Calculated properties

crystal, space group, case, theory, remark, result
FeV2InN, P4/mmm, -, PBEsol, -, C13 132.2 GPa; C33 308.6 GPa; C44 113.4 GPa; maximum spin magnetic moment on a single atom 1.694 μ_B; Poisson's ratio (Hill) 0.300; longitudinal sound velocity vl (polycrystalline) 6.519 km/s
Ga5Fe, I4/mcm, -, PBEsol, -, C13 65.12 GPa; C33 211.5 GPa; C44 14.77 GPa; maximum spin magnetic moment on a single atom 0.721 μ_B; Poisson's ratio (Hill) 0.365; longitudinal sound velocity vl (polycrystalline) 4.184 km/s
CuCo2Nb, I4/mmm, -, PBEsol, -, C13 220.1 GPa; C33 260.9 GPa; C44 131.4 GPa; Poisson's ratio (Hill) 0.351; longitudinal sound velocity vl (polycrystalline) 5.938 km/s; transverse elastic wave velocity in the polycrystal 2.845 km/s
Ti2Co3Al, P4/mmm, -, PBEsol, -, C13 138.7 GPa; C33 273.0 GPa; C44 88.21 GPa; maximum spin magnetic moment on a single atom 0.848 μ_B; spin-orbit-induced magnetic anisotropy energy (positive for an easy axis) -0.002 meV/atom; Ku -0.030 MJ/m³
LuCsTe2, P6_3/mmc, -, PBEsol, -, C13 19.39 GPa; C33 59.46 GPa; C44 20.61 GPa; Poisson's ratio (Hill) 0.252; longitudinal sound velocity vl (polycrystalline) 2.916 km/s; transverse elastic wave velocity in the polycrystal 1.679 km/s
CdAlSbSe, R3m, -, PBEsol, -, C13 32.32 GPa; C33 95.75 GPa; C44 18.76 GPa; Poisson's ratio (Hill) 0.314; longitudinal sound velocity vl (polycrystalline) 4.062 km/s; transverse elastic wave velocity in the polycrystal 2.115 km/s
MgPbSrH6, P3m1, -, r2SCAN, -, C13 18.18 GPa; C33 70.13 GPa; C44 20.89 GPa; Poisson's ratio (Hill) 0.214; longitudinal sound velocity vl (polycrystalline) 3.666 km/s; transverse elastic wave velocity in the polycrystal 2.210 km/s
ScSb2O4Cl, P4/mmm, -, PBEsol, -, C13 37.90 GPa; C33 105.5 GPa; C44 33.87 GPa; Poisson's ratio (Hill) 0.263; longitudinal sound velocity vl (polycrystalline) 5.372 km/s; transverse elastic wave velocity in the polycrystal 3.048 km/s
LiAg2SbSe4, P-42m, -, AM05, -, C13 4.86 GPa; C33 20.08 GPa; C44 3.48 GPa; Poisson's ratio (Hill) 0.325; longitudinal sound velocity vl (polycrystalline) 1.980 km/s; transverse elastic wave velocity in the polycrystal 1.009 km/s
MgZn3Se4, P3m1, -, PBEsol, -, C13 37.03 GPa; C33 110.0 GPa; C44 18.39 GPa; Poisson's ratio (Hill) 0.327; longitudinal sound velocity vl (polycrystalline) 4.369 km/s; transverse elastic wave velocity in the polycrystal 2.214 km/s
AlHgY2, P4/mmm, on the lattice of Y2ZnAl, PBEsol, -, C13 83.69 GPa; C33 114.1 GPa; C44 66.67 GPa; Poisson's ratio (Hill) 0.316; longitudinal sound velocity vl (polycrystalline) 4.343 km/s; transverse elastic wave velocity in the polycrystal 2.251 km/s
HfSSe, P6_3mc, -, r²SCAN+rVV10, -, C13 8.67 GPa; C33 35.31 GPa; C44 7.46 GPa; Poisson's ratio (Hill) 0.240
MgYAsO, P4/nmm, -, r2SCAN, -, C13 40.47 GPa; C33 116.3 GPa; C44 14.33 GPa; Poisson's ratio (Hill) 0.311; longitudinal sound velocity vl (polycrystalline) 5.080 km/s; transverse elastic wave velocity in the polycrystal 2.658 km/s
Sr2TeCl2, R-3m, -, rev-vdW-DF2, -, C13 10.15 GPa; C33 18.02 GPa; C44 6.92 GPa; Poisson's ratio (Hill) 0.277
Cu3KRb2P2, R-3m, -, PBEsol, -, C13 21.35 GPa; C33 54.09 GPa; C44 11.40 GPa; median energy of optical transitions 3.481 eV; Poisson's ratio (Hill) 0.347; longitudinal sound velocity vl (polycrystalline) 3.187 km/s
Li5PTe, P4/mmm, on the lattice of Li5PSe, PBEsol, -, C13 40.69 GPa; C33 88.08 GPa; C44 58.11 GPa; Poisson's ratio (Hill) 0.223; longitudinal sound velocity vl (polycrystalline) 5.824 km/s; transverse elastic wave velocity in the polycrystal 3.479 km/s
Heusler SnCo2V, -, -, HSE12s, doubtful: the cell isn't fully relaxed, C13 78.96 GPa; C33 139.8 GPa; C44 86.72 GPa; maximum spin magnetic moment on a single atom 2.334 μ_B; Poisson's ratio (Hill) 0.250; longitudinal sound velocity vl (polycrystalline) 5.221 km/s
PtCoFe, P6_3/mmc, -, PBEsol, -, C13 122.8 GPa; C33 513.5 GPa; C44 69.61 GPa; maximum spin magnetic moment on a single atom 2.778 μ_B; spin-orbit-induced magnetic anisotropy energy (positive for an easy axis) -2.669 meV/atom; Ku -34.35 MJ/m³
Ca6SO2I6, P-31m, -, rVV10, -, C13 11.60 GPa; C33 41.41 GPa; C44 7.41 GPa; Poisson's ratio (Hill) 0.339
YbLiTe2, R-3m, -, PBEsol, -, C13 20.60 GPa; C33 58.64 GPa; C44 20.68 GPa; Poisson's ratio (Hill) 0.238; longitudinal sound velocity vl (polycrystalline) 3.199 km/s; transverse elastic wave velocity in the polycrystal 1.877 km/s
CoPt5Cu4, P4/mmm, -, PBEsol, -, C13 197.8 GPa; C33 264.8 GPa; C44 109.9 GPa; maximum spin magnetic moment on a single atom 1.987 μ_B; Poisson's ratio (Hill) 0.340; longitudinal sound velocity vl (polycrystalline) 4.595 km/s
Rh2Cr, I4/mmm, -, HSE12s, -, C13 164.8 GPa; C33 463.1 GPa; C44 153.8 GPa; Poisson's ratio (Hill) 0.280; longitudinal sound velocity vl (polycrystalline) 6.485 km/s; transverse elastic wave velocity in the polycrystal 3.585 km/s
WVS2Se2, P-3m1, -, rVV10, -, C13 12.42 GPa; C33 57.28 GPa; C44 11.40 GPa; maximum spin magnetic moment on a single atom 0.767 μ_B; Poisson's ratio (Hill) 0.256
Li3AgCl4, R3m, -, WC, -, C13 24.44 GPa; C33 45.66 GPa; C44 3.57 GPa; Poisson's ratio (Hill) 0.426; longitudinal sound velocity vl (polycrystalline) 3.576 km/s; transverse elastic wave velocity in the polycrystal 1.281 km/s